Simulation summary

* Ru3Co3Ge2Si4 (Amm2): HISS density of electronic states g(E) within roughly 0.4 eV on either side of the Fermi level 0.199 states/eV per atom, near-E_F spin polarization 31.31 %, largest local magnetic moment (spin contribution) 1.494 μ_B
* InGeS3 (C2/m): HISS CBM effective mass 0.31 m_0